First-principles data

## In<sub>2</sub>BiTe<sub>3</sub> (Immm)
r2SCAN+rVV10 results
width of the photon-energy interval showing hyperbolic behaviour: 0.00 eV
C*: 5
CIE 1976 lightness (L*): 82
CIELAB a*: 3
b* value: -4
minimum plasma energy over polarizations: 3.99 eV

## 2H-NbTe<sub>2</sub>
r2SCAN results
width of the photon-energy interval showing hyperbolic behaviour: 0.00 eV
C*: 5
CIE 1976 lightness (L*): 69
CIELAB a*: -5
b* value: 0.0
minimum plasma energy over polarizations: 1.63 eV

## CoMnP (Pnma)
r2SCAN results
width of the photon-energy interval showing hyperbolic behaviour: 0.00 eV
C*: 1
CIE 1976 lightness (L*): 77
CIELAB a*: -1
b* value: -1
minimum plasma energy over polarizations: 2.06 eV

## CaPt6P2 (Pa-3)
r2SCAN results
width of the photon-energy interval showing hyperbolic behaviour: 0.00 eV
C*: 5
CIE 1976 lightness (L*): 76
CIELAB a*: 4
b* value: 3
minimum plasma energy over polarizations: 1.95 eV